Simulation summary

## TaNi2Te3 (P21/m)
r²SCAN+rVV10 results
energy of the lowest-lying plasmon: 17.77 eV
spectral width of the indefinite-permittivity range: 0.04 eV

## TaNiTe2 (Pmna, No. 53)
r²SCAN+rVV10 results
energy of the lowest-lying plasmon: 18.35 eV
spectral width of the indefinite-permittivity range: 0.25 eV

## Ta8Nb (I4/mmm, No. 139)
DFT-r2SCAN results
energy of the lowest-lying plasmon: 20.20 eV

## ReOBr4 (I4/m)
r²SCAN+rVV10 results
energy of the lowest-lying plasmon: 2.45 eV
width of the transparent window on the high-energy side of the plasmon: 0.00 eV
T_vis of a 10 nm film: 52 %

## americium oxychloride (P4/nmm, No. 129)
DFT-r2SCAN results
energy of the lowest-lying plasmon: 13.80 eV
spectral width of the indefinite-permittivity range: 0.00 eV

## Hf2Ge (I4/mcm, No. 140)
DFT-r2SCAN results
energy of the lowest-lying plasmon: 17.31 eV
spectral width of the indefinite-permittivity range: 0.00 eV

## NbReSi (P-62m, No. 189)
DFT-r2SCAN results
energy of the lowest-lying plasmon: 22.25 eV
spectral width of the indefinite-permittivity range: 0.00 eV

## Rh3P2 (P-4m2, No. 115)
DFT-r2SCAN results
energy of the lowest-lying plasmon: 21.33 eV
spectral width of the indefinite-permittivity range: 0.00 eV

## NaCu6Se4 (R-3m, No. 166)
DFT-r2SCAN results
energy of the lowest-lying plasmon: 1.11 eV
width of the transparent window on the high-energy side of the plasmon: 0.00 eV

## eta-carbide Mo4Ni2C
DFT-r2SCAN results
energy of the lowest-lying plasmon: 23.04 eV

## CaAg2Ge2 (I4/mmm)
DFT-r2SCAN results
energy of the lowest-lying plasmon: 11.99 eV
spectral width of the indefinite-permittivity range: 0.00 eV

## NiPd2Te2 (Ibam, No. 72)
DFT-r2SCAN results
energy of the lowest-lying plasmon: 16.25 eV